Simulation summary

[r2SCAN+rVV10] hafnium disulfide (HfS2) [P-3m1], brittle cleavage parallel to the (10-10) crystallographic plane, 1T polytype, split across a 1.05 Å interplanar gap, sulfur exposed on both sides (remark: not checked against measurements; may depend on the slab's thickness): Griffith work of fracture after relaxation in a 1×1 in-plane cell (both fracture surfaces together) = 1.727 J/m^2
[DFT (r2SCAN)] aluminum arsenide (AlAs) [F-43m], brittle cleavage parallel to the (111) crystallographic plane, cleaved along a stepped path, lateral cell parameters 8.03 Å, 8.03 Å and 60° (remark: not checked against measurements; may depend on the slab's thickness): relaxed work of separation W_sep for the lowest-energy structure found with r2SCAN (both surfaces combined) = 2.04 J/m^2
[RPBE on rescaled r2SCAN geometries] ruthenium (Ru) [P6_3/mmc], (0001) cleavage through a layer of substitutional Mo on Ru sites, Mo areal density 3.95 nm⁻², i.e. 1 per 4 in-plane primitive cells, uncharged cell, interlayer spacing 2.13 Å at the cut (remark: not checked against measurements): relaxed W_sep (total for the two surfaces) = 4.92 J/m^2
[RPBE on rescaled r2SCAN geometries] copper (Cu) [Fm-3m], (111) cleavage through a layer of substitutional Mn on Cu sites, Γ_Mn = 18.09 nm⁻² (1 per primitive 2D cell), cell charge q = 0, cleaved between atomic planes spaced by 2.06 Å (remark: not checked against measurements): relaxed W_sep (total for the two surfaces) = 2.82 J/m^2